crystal  space group  system  theory  remark  isotropic ⁷⁷Se hyperfine coupling constant [MHz]  ⁷⁷Se dipolar hyperfine constant T (A∥ = A_iso + 2T) [MHz]
beta-Si3N4  P63/m  Se on N's site, charge -2, spin 1/2, on the N site with 3 Si at a mean 1.74 Å, about C1 symmetry, nucleus: Se with 3 Si at 2.33 to 2.75 Å, part of the defect, 2.33 Å from the atom with the most spin  DD-PBE0 on HSE06 geometries  this charge is never the stable one; the isotropic part lacks core polarization  -5.08  81.7